Computed values

compound; symmetry; case; theory; remark; result
sinoite (disilicon dinitride oxide); -; v_N, charge +2, spin 1/2, about C1 symmetry, nucleus: Si with 1 O at 1.67 Å and 3 N at 1.71 to 1.72 Å, 5.17 Å from the atom with the most spin; hybrid DFT (HSE06); this charge is never the stable one; "N↑ − N↓ in the atom's Voronoi cell 0.004 electrons; local s-channel spin population (PAW-sphere projection) 0.001 electrons; net p-electron spin within the atom's projector augmented-wave sphere 0.003 electrons; d-orbital spin population in the atom's PAW sphere 0.001 electrons"
crystalline germanium (Fd-3m) doped to 1.4×10²¹ cm⁻³ with substitutional tellurium (3.12 atomic percent); -; periodic charge-neutral doping, pristine r2SCAN lattice constants, SOC not included, using the L-valley conduction band edge; TASK on r²SCAN geometries; not checked against measurements; ratio of free-electron concentration to dopant concentration 2
the gas-phase dissociative ionization e⁻ + BCl3(PMe3) → BCl2(PMe3)⁺ + Cl + 2 e⁻; -; -; ωB97M-V//ωB97X-D3(BJ); not checked against measurements; Eth (thermochemical, 0 K) 10.03 eV
the aqueous equilibrium C6H22N4⁴⁺ ⇌ C6H21N4³⁺ + H⁺; -; ligand, in any protonation state: triethylenetetramine; PBE0-D3(BJ)/SMD//B3LYP-D4 with no outer waters and a literature proton hydration energy; "the same calculation in ωB97M-V/SMD missed its lab check; the method's mean absolute error on like measurements is 3.8 log units"; negative base-10 logarithm of the acid dissociation constant at 25 °C 1.5
Ge(100)-(2×1) with H-Ge-Ge-H surface dimers (one H per dimer atom); -; reaction SiH3Me → SiH2Me* + H* (SiH3Me = methylsilane), 1.28 nm² surface unit cell, gas-phase pressure of 10 Pa; transition-state theory on rev-vdW-DF2//r²SCAN+rVV10; "this method missed its lab check on sticking probabilities; with estimated vibrations"; log10 k_fwd (k_fwd in s⁻¹, adsorbed reactant) at 250 °C -2.8
an extra F atom in amorphous Ta4N5; -; mean over cells, without zero-point energy; PBEsol on rescaled r²SCAN geometries; "not checked against measurements; a most stable site has a host atom moved to another place, and a lower one may have been missed; an unconverged hop may be higher; for H in metallic glasses such barriers are mostly above the measured ones; a learned potential made the glass"; Ea,diff 2.97 eV
amorphous HfO2 with 6.7 OH per nm²; -; reaction O-H* + Hf(NO3)4 → O-Hf(NO3)3* + HNO3, 1.19 nm² cell; ωB97M-V//r²SCAN+rVV10; "not checked against measurements; one patch of a glass that a learned potential made"; "reaction energy with the products still adsorbed, referenced to the separated reactants -1.90 eV; reaction energy from the separated reactants to the separated products -1.44 eV; desorption energy E_des of the gas-phase product 0.46 eV"
non-crystalline InGaZnO4; -; "In atom (neighbours O at 2.15, 2.17, 2.18, 2.21, 2.23 and 2.24 Å; nearest metal Zn at 3.07 Å; 6.02 Å from the defect) at an O vacancy holding one H (charge 0; as H on metal; the missing O was bonded to 2 In, 1 Ga and 1 Zn; nearest metals Ga at 2.1 Å, In at 2.2 Å, Zn at 2.3 Å, In at 2.3 Å and Zn at 3.3 Å)"; DFT (r2SCAN); "a learned potential made the glass; the structure isn't a minimum in HSE06; it may ionize in a larger cell; this form is never the stable one in HSE06"; "l = 0 component of the spin population in the atom's PAW augmentation sphere 0.003 electrons; α minus β p-electron population in the atom's PAW sphere 0.001 electrons; d-orbital spin population in the atom's PAW sphere 0.000 electrons"
bare Ru(0001) surface; -; "HfCl4 adsorbed on a full inhibitor layer of bis(dimethylamino)dimethylsilane (bound by SiMe2(NMe2)2 → SiC6H17N2* + ½ H2; 1.9 per nm²), surface cell area 1.57 nm²"; optB88-vdW//r²SCAN+rVV10; not checked against measurements; non-dissociative adsorption energy (negative if bound) -0.85 eV
AlN(10-10) with NH2 on every surface Al and H on every surface N, one per atom; -; "reaction N-H* + N-Hf(NH2)3* → (N)2Hf(NH2)2* + NH3 (condensation; following N-H* + HfCl4 → N-HfCl3* + HCl and then N-HfCl3* + NH3 → N-HfCl2(NH2)* + HCl and then N-HfCl2(NH2)* + NH3 → N-HfCl(NH2)2* + HCl and then N-HfCl(NH2)2* + NH3 → N-Hf(NH2)3* + HCl; the grafted Hf is bonded to one NH and one NH2 of the surface), 0.93 nm² supercell"; transition-state theory on r²SCAN+rVV10; "not checked against measurements; the products lie above the transition state"; "log10 of the rate constant in s⁻¹ at 100 °C 6.9; log10 of the rate constant in s⁻¹ at 200 °C 8.0; log10 of the rate constant in s⁻¹ at 300 °C 8.7; log10 of the rate constant in s⁻¹ at 400 °C 9.2"
molybdenum; Im-3m; solute Ru on the (110) surface, surface: vicinal (5 4 -1), unreconstructed, step direction: [1-11], terrace width: 11.5 Å, line density: 1 Ru per 8.1 Å of step, site: step edge, substituting Mo; r²SCAN+rVV10 on rescaled PBEsol geometries; -; μ(Ru) 0.0 μB
pristine Rh(111); -; "C atom (bonded to F and 2 C, and to Rh of the surface; one of 2 alike) of intact adsorbed hexafluorobutadiene, θ = 1.01 nm⁻²"; r²SCAN ΔSCF on r²SCAN+rVV10 geometries; not checked against measurements; "core-level C 1s binding-energy shift (relative to C bonded to 2 C and F in gaseous C4F6, after adding the adsorbate-free surface's work function) -3.75 eV; initial-state part of the C 1s shift (relative to C bonded to 2 C and F in gaseous C4F6, after adding the adsorbate-free surface's work function) -0.26 eV; final-state (screening) part of the C 1s shift (relative to C bonded to 2 C and F in gaseous C4F6, after adding the adsorbate-free surface's work function) -3.49 eV"
ruthenium aluminide; Pm-3m; H trapped at a vacancy of Al; RPBE on rescaled r²SCAN geometries; "not checked against measurements; the lone vacancy reconstructs, with one Ru atom moved from its own site to a site of Al"; "log10 of the vacancy concentration per host atom required to trap 50% of the H at 100 °C -8.0; log10 of the vacancy concentration per host atom required to trap 50% of the H at 400 °C -4.4; log10 of the vacancy concentration per host atom required to trap 50% of the H at 800 °C -2.8"
amorphous WO3 with 4.1 OH per nm² (a model of tungsten's native oxide), carrying the product of O-H* + MoO2Cl2 → O-MoO2Cl* + HCl; -; reaction MoO2Cl* + H2 → MoHOCl(OH)*, 1.46 nm² cell, gas at 10 Pa; transition-state theory on optB88-vdW//r²SCAN+rVV10; "not checked against measurements; one patch of a glass that a learned potential made; the precursor's own reaction is doubtful; with estimated vibrations"; log10 k_fwd (k_fwd in s⁻¹, adsorbed reactant) at 250 °C -8.0
the reactant complex of the gas-phase reaction HfCpCl3 + Si(NH2)4 → Hf(NHSi(NH2)3)CpCl2 + HCl; -; "singlet; second reactant: a molecular model of an amino group; surface modeled: silicon nitride"; PBE0-D3(BJ)//ωB97X-D3(BJ); not checked against measurements; ΔH_298 with respect to the isolated reactants -123.0 kJ/mol
diamond cubic Si; Fd-3m; interstitial Nb, charge 0, spin 1/2, about C3v symmetry, nucleus: Si with 4 Si at 2.36 Å, 5.93 Å from the atom with the most spin, mean of 3 alike; DD-PBE0 on HSE06 geometries; "sensitive to the k-mesh; the isotropic part lacks core polarization"; "²⁹Si isotropic hyperfine coupling constant -11.2 MHz; anisotropic HF interaction constant b for ²⁹Si (defined by A∥ = a + 2b) -0.82 MHz"